Calculated properties

gaseous Zr(SiH3)(NMe2)3⁺, doublet, cation of: tris(dimethylamido)(silyl)zirconium
functional: ωB97X-D3(BJ)
q_Hirshfeld(Zr): 0.69 e
total charge of the silyl moiety in the Hirshfeld scheme: 0.10 e
sum of Hirshfeld atomic charges within each NMe2 ligand: 0.07 e
Hirshfeld ρs(Zr): 0.20
SiH3 group spin population (Hirshfeld): 0.36
Hirshfeld spin population on each NMe2 ligand: 0.15